{"formula": "gaseous In(tfac)3", "case": "tfac: trifluoroacetylacetonato", "xc": "PBE0-D3(BJ)", "shortest In-O distance (centre to ligand) [Å]": 2.134, "longest In-O distance (centre to ligand) [Å]": 2.137, "intrinsic atomic orbital charge on the central In [e]": 1.38, "Bader charge on the central In [e]": 2.10}
{"formula": "gaseous In(O2CH)2⁻", "case": "singlet, anion of: bis(formato)indium", "xc": "ωB97X-D3(BJ)", "shortest In-O distance (center to ligand) [Å]": 2.333, "longest In-O distance (center to ligand) [Å]": 2.693, "smallest O-In-O angle [degrees]": 52, "largest O-In-O angle [degrees]": 120}